Simulation summary

optB86b-vdW gives a substitutional vanadium impurity at the Nb site in Nb2Sr3O7 (I4/mmm, #139) (1-in-4 replacement) (remark: doubtful: it includes the strain energy of another functional's geometry) a substitutional energy of -0.4 eV.